Simulation summary

[CHGNet 0.3.0 (machine-learned potential)] Hf3Fe [Cmcm], +1% equibiaxial strain in (001) (remark: doubtful: it relaxed to a cell whose proportions differ from the given one's by over 8%): elastic strain energy = 0.703 meV per atom, average in-plane normal stress (+ tensile, − compressive) = 0.664 GPa
[optPBE-vdW] PAs3Te6 [P2_1/m] (remark: doubtful: it includes the strain energy of another functional's geometry): E_f = 0.1 eV atom⁻¹